Simulation summary

interstitial H in amorphous InGaZnO4 of low density (5.53 g/cm³), 168-atom sample no. 8 by r²SCAN + transition-state theory (remark: a learned potential made the glass; the activation energy is too high, to judge by measurements) → diffusion activation energy of the defect (charge state +1, 100–400 °C) 1.32 eV, log10 D$_{0}$ (cm²/s), q = +1, 100–400 °C -1.1
V_O in amorphous In-Ga-O (In:Ga = 1:5 at. ratio), 180-atom sample no. 3 by HSE06 (relaxed in HSE06) + transition-state theory with r²SCAN prefactors (remark: a learned potential made the glass; not checked against measurements; corrected for the glass's own relaxation) → diffusion activation energy of the defect (charge state +2, 100–400 °C) 1.84 eV, log10 D$_{0}$ (cm²/s), q = +2, 100–400 °C -1.5